crystal  system  theory  remark  result
amorphous indium-gallium oxide (1:2 In:Ga)  O atom (bonded to 2 In and 1 Ga; 2.62 Å from the defect) at an O vacancy holding one H (charge +1; as H on metal; the missing O was bonded to 1 In and 2 Ga; nearest metals Ga at 1.9 Å, In at 2.3 Å, Ga at 2.5 Å, Ga at 2.8 Å and Ga at 3.5 Å)  r2SCAN  such values missed their lab check; a learned potential made the glass  NQCC C_Q for ¹⁷O 4.63 MHz; quadrupole asymmetry parameter η 0.37
amorphous gallium-zinc oxide (2:1 Ga:Zn)  O atom (bonded to 2 Ga and 1 Zn; 3.45 Å from the defect) at an O vacancy holding one H (charge +1; as H on metal; the missing O was bonded to 3 Ga; nearest metals Ga at 1.8 Å, Ga at 1.9 Å, Ga at 2.8 Å, Ga at 3.5 Å and Ga at 3.7 Å)  HSE06 on r2SCAN geometries  such values missed their lab check; a learned potential made the glass; includes a lasting rearrangement of the glass  NQCC C_Q for ¹⁷O -5.48 MHz
a-In–Ga–Zn–O with cation ratio In:Ga:Zn = 3:2:1  O atom (bonded to 2 In and 1 Ga; 3.98 Å from the defect) at an O vacancy (charge +2; the missing O was bonded to 1 In, 2 Ga and 1 Zn; nearest metals Zn at 2.4 Å, Ga at 2.5 Å, In at 2.8 Å, Ga at 2.9 Å and Ga at 3.5 Å)  r2SCAN  such values missed their lab check; a learned potential made the glass  NQCC C_Q for ¹⁷O 2.13 MHz; quadrupole asymmetry parameter η 0.51
amorphous indium-gallium oxide (2:1 In:Ga)  O atom (bonded to 3 In and 1 Ga; 3.20 Å from the defect) at an O vacancy (charge 0; the missing O was bonded to 2 In and 1 Ga; nearest metals In at 1.9 Å, In at 2.1 Å, Ga at 2.2 Å, In at 3.6 Å and In at 3.6 Å)  r2SCAN  such values missed their lab check; a learned potential made the glass; it may ionize in a larger cell  NQCC C_Q for ¹⁷O 2.07 MHz; quadrupole asymmetry parameter η 0.43
amorphous gallium-zinc oxide (1:2 Ga:Zn)  O atom (bonded to 1 Ga and 3 Zn; 2.86 Å from the defect) at an O vacancy (charge 0; the missing O was bonded to 1 Ga and 2 Zn; nearest metals Zn at 1.6 Å, Zn at 1.6 Å, Ga at 1.6 Å, Zn at 3.3 Å and Zn at 3.4 Å)  LAK on r2SCAN geometries  such values missed their lab check; a learned potential made the glass  NQCC C_Q for ¹⁷O -2.82 MHz
amorphous gallium-zinc oxide (1:1 Ga:Zn)  O atom (bonded to 1 Ga and 3 Zn; 3.59 Å from the defect) at an O vacancy (charge +2; the missing O was bonded to 2 Ga and 1 Zn; nearest metals Zn at 1.6 Å, Ga at 2.2 Å, Ga at 2.6 Å, Zn at 3.2 Å and Ga at 3.3 Å)  HSE06 on r2SCAN geometries  such values missed their lab check; a learned potential made the glass; includes a lasting rearrangement of the glass; the sign means little, as η is near 1  NQCC C_Q for ¹⁷O -2.08 MHz
amorphous indium-zinc oxide (2:1 In:Zn)  O atom (bonded to 3 In and 1 Zn; 3.70 Å from the defect) at interstitial H (charge -1; as a hydroxyl; nearest metals In at 2.4 Å, In at 2.5 Å, In at 2.6 Å, Zn at 2.6 Å and In at 2.9 Å)  r2SCAN  such values missed their lab check; a learned potential made the glass; the structure isn't a minimum in HSE06; it may ionize in a larger cell; metals trap two of the electrons, and in HSE06 such forms are almost never as stable as charge +1; includes a lasting rearrangement of the glass; the sign means little, as η is near 1  NQCC C_Q for ¹⁷O 2.14 MHz; quadrupole asymmetry parameter η 0.97
amorphous indium-zinc oxide (1:5 In:Zn)  O atom (bonded to 4 Zn; 3.26 Å from the defect) at an O vacancy holding one H (charge +1; as H on metal; the missing O was bonded to 4 Zn; nearest metals Zn at 1.9 Å, Zn at 2.0 Å, Zn at 2.1 Å, Zn at 3.1 Å and Zn at 3.1 Å)  r2SCAN  such values missed their lab check; a learned potential made the glass  NQCC C_Q for ¹⁷O -1.34 MHz; quadrupole asymmetry parameter η 0.86
amorphous In-Ga-Zn oxide (In:Ga:Zn = 1:4:1)  O atom (bonded to 1 In, 2 Ga and 1 Zn; 3.23 Å from the defect) at interstitial H (charge -1; as a hydroxyl; nearest metals Ga at 2.4 Å, In at 2.7 Å, Ga at 3.0 Å, Ga at 3.3 Å and Ga at 3.4 Å)  LAK on r2SCAN geometries  such values missed their lab check; a learned potential made the glass; metals trap two of the electrons, and in HSE06 such forms are almost never as stable as charge +1; includes a lasting rearrangement of the glass  NQCC C_Q for ¹⁷O -1.35 MHz
amorphous indium-gallium oxide (1:5 In:Ga)  O atom (bonded to 3 In and 1 Ga; 3.36 Å from the defect) at an O vacancy (charge 0; the missing O was bonded to 1 In and 2 Ga; nearest metals In at 1.8 Å, Ga at 1.8 Å, Ga at 3.0 Å, Ga at 3.1 Å and Ga at 3.5 Å)  HSE06 on r2SCAN geometries  such values missed their lab check; a learned potential made the glass; the sign means little, as η is near 1  NQCC C_Q for ¹⁷O 2.28 MHz
a-In–Ga–Zn–O with cation ratio In:Ga:Zn = 4:1:1  O atom (bonded to 2 In and 1 Ga; 2.74 Å from the defect) at an O vacancy holding one H (charge -1; as H on metal; the missing O was bonded to 2 In, 1 Ga and 1 Zn; nearest metals Zn at 2.0 Å, In at 2.2 Å, In at 2.3 Å, Ga at 2.5 Å and Ga at 3.3 Å)  HSE06 on r2SCAN geometries  such values missed their lab check; a learned potential made the glass; it may ionize in a larger cell; metals trap two of the electrons, and in HSE06 such forms are almost never as stable as charge +1  NQCC C_Q for ¹⁷O 5.03 MHz
amorphous gallium-zinc oxide (1:5 Ga:Zn)  O atom (bonded to 4 Zn; 4.00 Å from the defect) at interstitial H (charge +1; as a hydroxyl; nearest metals Zn at 2.4 Å, Zn at 2.6 Å, Zn at 3.1 Å, Ga at 3.1 Å and Zn at 3.1 Å)  LAK on r2SCAN geometries  such values missed their lab check; a learned potential made the glass  NQCC C_Q for ¹⁷O 1.95 MHz
amorphous In-Zn oxide (In:Zn = 1:2)  O atom (bonded to 3 Zn at 1.86 to 1.90 Å), defect-free, quenched sample 6  r2SCAN with semicore states  such values missed their lab check; a learned potential made the glass; the sign means little, as η is near 1  NQCC C_Q for ¹⁷O -2.96 MHz
underdense amorphous InGaZnO4 of density 5.24 g/cm³  O atom (bonded to 1 In and 2 Ga; 3.05 Å from the defect) at an O vacancy with one H 2.5 Å away (charge -1; as H on metal; the missing O was bonded to 2 In and 2 Zn; the metals nearest to the vacant site are In at 1.7 Å, Zn at 1.8 Å, In at 2.1 Å, Zn at 2.3 Å and Ga at 3.4 Å)  r2SCAN  such values missed their lab check; a learned potential made the glass; it may ionize in a larger cell; metals trap two of the electrons, and in HSE06 such forms are almost never as stable as charge +1  NQCC C_Q for ¹⁷O 4.96 MHz; quadrupole asymmetry parameter η 0.37
amorphous Ga2O3  O atom (bonded to 2 Ga; to 3 Ga without the defect; 1.68 Å from the defect) at an O vacancy (charge +2; the missing O was bonded to 3 Ga; nearest metals Ga at 1.6 Å, Ga at 2.0 Å, Ga at 2.1 Å, Ga at 3.6 Å and Ga at 3.6 Å)  LAK on r2SCAN geometries  such values missed their lab check; a learned potential made the glass; includes a lasting rearrangement of the glass; the sign means little, as η is near 1  NQCC C_Q for ¹⁷O 4.87 MHz
a-In–Ga–Zn–O with cation ratio In:Ga:Zn = 2:3:1  O atom (bonded to 2 In and 1 Ga; 2.86 Å from the defect) at an O vacancy (charge 0; the missing O was bonded to 3 In; nearest metals In at 1.8 Å, In at 2.0 Å, In at 2.5 Å, Zn at 3.4 Å and Ga at 3.5 Å)  LAK on r2SCAN geometries  such values missed their lab check; a learned potential made the glass  NQCC C_Q for ¹⁷O 5.84 MHz
amorphous gallium-zinc oxide (5:1 Ga:Zn)  O atom (bonded to 3 Ga; 2.82 Å from the defect) at an O vacancy with one H 2.4 Å away (charge -1; as H on metal; the missing O was bonded to 3 Ga; the metals nearest to the vacant site are Ga at 1.5 Å, Ga at 1.7 Å, Ga at 2.1 Å, Ga at 3.1 Å and Zn at 3.4 Å)  r2SCAN  such values missed their lab check; a learned potential made the glass; metals trap two of the electrons  NQCC C_Q for ¹⁷O 5.22 MHz; quadrupole asymmetry parameter η 0.63
a-In–Ga–Zn–O with cation ratio In:Ga:Zn = 10:1:1  O atom (bonded to 4 In at 2.10 to 2.44 Å), quenched sample no. 7, free of defects  r2SCAN with semicore states  such values missed their lab check; a learned potential made the glass  NQCC C_Q for ¹⁷O -1.82 MHz
a-In–Ga–Zn–O with cation ratio In:Ga:Zn = 2:1:3  O atom (bonded to 2 Ga and 1 Zn; 3.45 Å from the defect) at an O vacancy (charge 0; the missing O was bonded to 2 In, 1 Ga and 1 Zn; nearest metals In at 1.7 Å, Zn at 1.9 Å, Ga at 2.1 Å, In at 2.7 Å and Zn at 3.7 Å)  HSE06 on r2SCAN geometries  such values missed their lab check; a learned potential made the glass  NQCC C_Q for ¹⁷O -4.12 MHz
a-In–Ga–Zn–O with cation ratio In:Ga:Zn = 1:3:6  O atom (bonded to 2 Ga and 1 Zn; 2.94 Å from the defect) at interstitial H (charge +1; as a hydroxyl; nearest metals Ga at 2.4 Å, Zn at 2.6 Å, Zn at 2.6 Å, Ga at 2.8 Å and Zn at 3.1 Å)  r2SCAN  such values missed their lab check; a learned potential made the glass  NQCC C_Q for ¹⁷O 4.24 MHz; quadrupole asymmetry parameter η 0.68
a-In–Ga–Zn–O with cation ratio In:Ga:Zn = 3:1:1  O atom (bonded to 1 In and 3 Zn; 3.25 Å from the defect) at an O vacancy holding one H (charge +1; as H on metal; the missing O was bonded to 2 In and 2 Zn; nearest metals Zn at 1.9 Å, Zn at 1.9 Å, In at 2.1 Å, In at 2.5 Å and Zn at 3.7 Å)  LAK on r2SCAN geometries  such values missed their lab check; a learned potential made the glass  NQCC C_Q for ¹⁷O -1.23 MHz